formula, space group, case, theory, result, observed
Li1 P1 Sn1, "R-3m, no. 166", -, r2SCAN, cell volume per atom 22.4 Å3/atom, -
Hg3 O10 Se1 Te2, "P21, no. 4", -, "r²SCAN, of the electrons alone, at long wavelengths", n_max − n_min 0.181; n 2.154, -
LiTi3Ir2Ga3, P-62m, -, r2SCAN, cell volume per atom 14.8 Å3/atom, -
Hf1 K1 N3 Ti1, "I4mm, no. 107", -, r2SCAN, ρ 6.06 g/cm³; energy relative to competing phases -45 meV per atom; atomization energy per atom 5.90 eV atom⁻¹, -
Ti2SnO5, Pmmn, -, "r²SCAN, averaged at 300 K", direction-averaged hole mass 1.42 m_0, -
NbPdAu, Imm2, -, PBEsol, ρ 13.72 g/cm³; density of states at the Fermi level 0.50 per eV per atom, -
B2 RhAl, -, -, r2SCAN, minimum over directions of the r2SCAN phonon-limited resistivity ρ at 300 K 4.22 μΩ cm; maximum-to-minimum directional resistivity ratio from the r²SCAN functional 1; electron-phonon resistivity at 77 K in the Ziman approximation 0.48 μΩ cm; phonon-limited (1/ρ)(dρ/dT) at T = 300 K from r2SCAN 0.39 % per K; Drude relaxation time at 300 K (r2SCAN) 46.9 fs; Drude plasma frequency calculated with r2SCAN 4.97 eV, -
Bi1 Br2 Cs1 O1, "P4/mmm, no. 123", -, rev-vdW-DF2, net magnetization 0.00 Bohr magnetons per atom, -
Cs2 O4 W1, "R3m, no. 160", -, "r²SCAN, of the electrons alone, at long wavelengths", n 1.488; n_max − n_min 0.009, -
Ca2 O6 Sb1 Sc1, "R3, no. 146", -, HSE06, calculated bandgap 5.97 eV, -
B4 Li1 V1, "P6/mmm, no. 191", -, r2SCAN, lowest optical phonon frequency at Γ 269 1/cm; highest zone-centre vibrational wavenumber excluding the longitudinal-optical (LO) shift 939 1/cm, -
NaSr2SbS4, Cm, -, the Wannier-Mott model (on r²SCAN's masses and permittivity), Wannier-Mott exciton radius 14.1 Å; Wannier-Mott exciton binding energy 0.099 eV, -
Rb1 S4 Sc1 Zn2, "P-3m1, no. 164", temperature: 300, r2SCAN, "highest principal lattice thermal conductivity (LTC) at 300 K from an r2SCAN phonon BTE calculation 7.09 W/m-K; smallest principal value of the lattice thermal conductivity tensor at 300 K calculated with the r²SCAN functional 3.67 W/m-K; κ_ph anisotropy (most conductive over least conductive direction) at T = 300 K in r2SCAN 1.9; isotropic average of the lattice thermal conductivity tensor at 300 K without isotopic disorder (phonon Boltzmann equation, r2SCAN meta-GGA) 6.07 W/m-K; mean relative phonon linewidth at 300 K (r2SCAN) 1.8 %; off-diagonal share of the lattice thermal conductivity at 300 K from r2SCAN Boltzmann transport 2 %", -
BaNH, Pnma, -, G0W0 with spin-orbit coupling, calculated bandgap 2.93 eV, -
Ag1 O1, "P42/mmc, no. 131", nonmagnetic calculation, r2SCAN, ρ 7.22 g/cm³; atomization energy per atom 2.93 eV atom⁻¹, Ag1 O1 (P21/c): density 7.483 g/cm³ (298 K)
Ca3N, P-3m1, -, BEEF-vdW, net magnetization 0.00 Bohr magnetons per atom, -